Calculated properties

* 4H-SiC (P6₃mc, no. 186), (Mg_Si–B_C) defect complex, C k site and Si k site, total magnetization 0 μB at defect charge -1 and 1 μB at -2, relaxed to a metastable local minimum at charge -1: r2SCAN (remark: such values missed their lab check) PL band width W(0 K) for electron capture by the -1 state 0.41 eV, emission linewidth at 0 K for hole capture by the -2 charge state 0.37 eV
* Si, (Zn_Si–Ga_Si) defect complex, μ_tot(q = 0) = 1 μB, μ_tot(q = -1) = 0 μB: HISS (remark: such values missed their lab check) PL band width W(0 K) for electron capture by the 0 state 0.17 eV